DFT results

We ran DFT (r2SCAN) on Mg2Cu3Si-type Mn<sub>2</sub>Co<sub>3</sub>Ge and found that its formation energy is -0.17 eV per atom.

We ran DFT (r2SCAN) on SrC2 (P42/mmc) and found that its formation energy is -0.02 eV per atom. Experiment gives SrC2 (I4/mmm) a formation enthalpy of -75 kJ/mol (298 K).

We ran DFT (r2SCAN) on FeRh (P4/nmm) and found that its formation energy is -0.11 eV per atom.

When MnGe<sub>2</sub> (I4/mcm, #140) is calculated with DFT (r2SCAN), the formation energy is 0.07 eV per atom.

When Ti<sub>13</sub>Nb<sub>4</sub>O<sub>4</sub>N<sub>15</sub> (P-3m1, #164) is calculated with DFT-PBEsol, the formation energy is -1.94 eV per atom.

We ran r²SCANh on BaCd<sub>18</sub>Zn<sub>17</sub>Se<sub>36</sub> (I-42m, #121) and found that its formation energy is -0.87 eV per atom.

We ran DFT (r2SCAN) on LiGe2N3 (Cmc21) and found that its formation energy is -0.45 eV per atom.

We ran r²SCAN+rVV10 on MgSc<sub>2</sub>Te<sub>4</sub> (P-3m1, #164) and found that its formation energy is -1.29 eV per atom.